First-principles data

[r²SCAN+U] Na2UO3 (C2/m): electrons per atom (filled shells, U 6d) = 1.5, band centre from the valence band top (filled shells, U 6d) = -4.89 eV, electrons per atom (filled shells, U 5f) = 2.8, band centre from the valence band top (filled shells, U 5f) = -1.26 eV, electrons per atom (filled shells, O 2p) = 4.9, band centre from the valence band top (filled shells, O 2p) = -4.09 eV
[DFT-r2SCAN] orthorhombic CeScSi₃ (Cmcm): electrons per atom (filled shells, Ce 5d) = 2.6, band centre from the Fermi level (filled shells, Ce 5d) = -2.86 eV, electrons per atom (filled shells, Ce 4f) = 1.1, band centre from the Fermi level (filled shells, Ce 4f) = -0.50 eV, electrons per atom (filled shells, Sc 3d) = 1.9, band centre from the Fermi level (filled shells, Sc 3d) = -1.83 eV
[DFT-r2SCAN] Sr(NO3)2 (Fdd2): electrons per atom (filled shells, N 2p) = 1.8, band centre from the valence band top (filled shells, N 2p) = -7.61 eV, electrons per atom (filled shells, O 2p) = 4.5, band centre from the valence band top (filled shells, O 2p) = -2.95 eV
[r²SCAN+rVV10] C18H15Br2Sb (Fdd2): electrons per atom (filled shells, C 2p) = 3.1, electrons per atom (filled shells, Sb 5s) = 1.3, band centre from the valence band top (filled shells, Sb 5s) = -9.62 eV, electrons per atom (filled shells, Sb 5p) = 2.3, electrons per atom (filled shells, H 1s) = 0.7, band centre from the valence band top (filled shells, H 1s) = -5.23 eV
[DFT-r2SCAN] monoclinic PuSSe (P2₁/c): electrons per atom (filled shells, Pu 6d) = 2.0, electrons per atom (filled shells, Pu 5f) = 5.3, band centre from the Fermi level (filled shells, Pu 5f) = -1.24 eV, electrons per atom (filled shells, Se 4p) = 4.1, band centre from the Fermi level (filled shells, Se 4p) = -3.79 eV, electrons per atom (filled shells, S 3p) = 4.5
[DFT-r2SCAN] La6NiIr2 (P21/c): electrons per atom (filled shells, La 5d) = 2.2, band centre from the Fermi level (filled shells, La 5d) = -1.84 eV, electrons per atom (filled shells, La 4f) = 0.2, band centre from the Fermi level (filled shells, La 4f) = -1.93 eV, electrons per atom (filled shells, Ni 3d) = 8.8, band centre from the Fermi level (filled shells, Ni 3d) = -2.29 eV
[DFT-r2SCAN] cubic CPrRh₃ (Pm3̄m): electrons per atom (filled shells, Pr 5d) = 2.1, band centre from the Fermi level (filled shells, Pr 5d) = -3.32 eV, electrons per atom (filled shells, Rh 4d) = 8.1, band centre from the Fermi level (filled shells, Rh 4d) = -2.85 eV, electrons per atom (filled shells, C 2p) = 3.1, band centre from the Fermi level (filled shells, C 2p) = -5.71 eV
[DFT-r2SCAN] monoclinic O₆Pb₂SbTl (C2/c): electrons per atom (filled shells, O 2p) = 5.0, band centre from the valence band top (filled shells, O 2p) = -2.46 eV
[DFT-r2SCAN] monoclinic CdK₂S₄Zn₂ (C2/m): electrons per atom (filled shells, S 3p) = 5.3, band centre from the valence band top (filled shells, S 3p) = -2.23 eV
[DFT-r2SCAN] tetragonal NbPd₄Pt₄ (I4/mmm): electrons per atom (filled shells, Nb 4d) = 3.9, band centre from the Fermi level (filled shells, Nb 4d) = -3.68 eV, electrons per atom (filled shells, Pd 4d) = 9.2, band centre from the Fermi level (filled shells, Pd 4d) = -2.90 eV, electrons per atom (filled shells, Pt 5d) = 8.9, band centre from the Fermi level (filled shells, Pt 5d) = -3.37 eV
[DFT-r2SCAN] monoclinic Ga₃Mn₆V (P2₁/m): electrons per atom (filled shells, Ga 4p) = 2.8, band centre from the Fermi level (filled shells, Ga 4p) = -3.62 eV
[DFT-r2SCAN] monoclinic Ag₃Ba₄Ir (Pm): electrons per atom (filled shells, Ba 5p) = 6.0, band centre from the Fermi level (filled shells, Ba 5p) = -14.13 eV, electrons per atom (filled shells, Ir 5d) = 8.8, band centre from the Fermi level (filled shells, Ir 5d) = -1.48 eV, electrons per atom (filled shells, Ag 4d) = 9.9, band centre from the Fermi level (filled shells, Ag 4d) = -5.00 eV
[r²SCAN+rVV10] orthorhombic ordered Ba₀.₅Ca₀.₅Te (Pmmn): electrons per atom (filled shells, Ba 5p) = 6.0, band centre from the valence band top (filled shells, Ba 5p) = -12.67 eV, electrons per atom (filled shells, Te 5s) = 1.9, band centre from the valence band top (filled shells, Te 5s) = -9.65 eV, electrons per atom (filled shells, Te 5p) = 5.4, band centre from the valence band top (filled shells, Te 5p) = -1.29 eV
[DFT-r2SCAN] Y4RhPd2 (R-3m): electrons per atom (filled shells, Y 4d) = 2.0, band centre from the Fermi level (filled shells, Y 4d) = -2.21 eV, electrons per atom (filled shells, Rh 4d) = 8.4, band centre from the Fermi level (filled shells, Rh 4d) = -2.50 eV, electrons per atom (filled shells, Pd 4d) = 9.2, band centre from the Fermi level (filled shells, Pd 4d) = -3.72 eV
[r²SCAN+U+rVV10] monoclinic Cl₆Co₂Hg (C2/c): electrons per atom (filled shells, Hg 5d) = 10, band centre from the valence band top (filled shells, Hg 5d) = -5.32 eV, electrons per atom (filled shells, Co 3d) = 7.2, band centre from the valence band top (filled shells, Co 3d) = -2.90 eV, electrons per atom (filled shells, Cl 3p) = 5.6, band centre from the valence band top (filled shells, Cl 3p) = -1.94 eV
[DFT-r2SCAN] trigonal BaNi₂P₂Y (P3̄m1): electrons per atom (filled shells, Ba 5p) = 6.0, band centre from the Fermi level (filled shells, Ba 5p) = -13.66 eV, electrons per atom (filled shells, Y 4d) = 2.1, electrons per atom (filled shells, Ni 3d) = 9.0, band centre from the Fermi level (filled shells, Ni 3d) = -1.74 eV, electrons per atom (filled shells, P 3p) = 4.2
[DFT-r2SCAN] La2Ni4PdSb3 (P-4m2): electrons per atom (filled shells, Pd 4d) = 9.4, band centre from the Fermi level (filled shells, Pd 4d) = -2.78 eV, electrons per atom (filled shells, Sb 5s) = 1.5, band centre from the Fermi level (filled shells, Sb 5s) = -10.11 eV, electrons per atom (filled shells, Sb 5p) = 3.6, band centre from the Fermi level (filled shells, Sb 5p) = -3.62 eV
[DFT-r2SCAN] BaEuAg2S2F2 (P4mm): electrons per atom (filled shells, Ag 4d) = 9.8, band centre from the Fermi level (filled shells, Ag 4d) = -5.45 eV, electrons per atom (filled shells, Ba 5p) = 5.9, band centre from the Fermi level (filled shells, Ba 5p) = -14.12 eV, electrons per atom (filled shells, Eu 5d) = 0.8, band centre from the Fermi level (filled shells, Eu 5d) = -5.69 eV
[r²SCAN+rVV10] triclinic C₇H₇Ag₂BrO₈S (P1̄): electrons per atom (filled shells, Ag 4d) = 9.9, band centre from the valence band top (filled shells, Ag 4d) = -1.56 eV, electrons per atom (filled shells, H 1s) = 0.4, band centre from the valence band top (filled shells, H 1s) = -7.19 eV, electrons per atom (filled shells, C 2p) = 2.6, band centre from the valence band top (filled shells, C 2p) = -5.49 eV
[DFT-r2SCAN] hexagonal CaGa₄Y (P6/mmm): electrons per atom (filled shells, Y 4d) = 1.9, band centre from the Fermi level (filled shells, Y 4d) = -2.23 eV, electrons per atom (filled shells, Ga 4s) = 1.0, band centre from the Fermi level (filled shells, Ga 4s) = -7.06 eV, electrons per atom (filled shells, Ga 4p) = 2.5, band centre from the Fermi level (filled shells, Ga 4p) = -2.63 eV
[DFT-r2SCAN] tetragonal F₆Li₂Ru (P4₂/mnm): electrons per atom (filled shells, Ru 4d) = 5.6, band centre from the valence band top (filled shells, Ru 4d) = -3.92 eV, electrons per atom (filled shells, F 2p) = 5.6, band centre from the valence band top (filled shells, F 2p) = -4.75 eV
[r²SCAN+U+rVV10] CoSiC4O4F3 (Cmce): electrons per atom (filled shells, O 2p) = 4.3, band centre from the valence band top (filled shells, O 2p) = -5.70 eV, electrons per atom (filled shells, F 2p) = 5.6, band centre from the valence band top (filled shells, F 2p) = -4.93 eV
[DFT-r2SCAN] Sc6Co2In (Immm): electrons per atom (filled shells, Sc 3d) = 1.8, band centre from the Fermi level (filled shells, Sc 3d) = -1.37 eV, electrons per atom (filled shells, Co 3d) = 8.0, band centre from the Fermi level (filled shells, Co 3d) = -1.89 eV, electrons per atom (filled shells, In 5s) = 1.3, band centre from the Fermi level (filled shells, In 5s) = -5.84 eV
[DFT-r2SCAN] monoclinic Li₃O₆Tc₂ (C2/m): electrons per atom (filled shells, Tc 4d) = 4.8, band centre from the valence band top (filled shells, Tc 4d) = -4.24 eV, electrons per atom (filled shells, O 2p) = 4.9, band centre from the valence band top (filled shells, O 2p) = -4.08 eV